First-principles data

Task: estimate the HSE06@PBE result for ordered Ge0.25Si0.75 (Cm).
Answer: theoretical direct band gap 1.237 eV

Q: What does HSE06@PBE give for BaAl2ZrO6 (R32) (at 4.5 GPa)?
A: The theoretical direct band gap is 5.090 eV.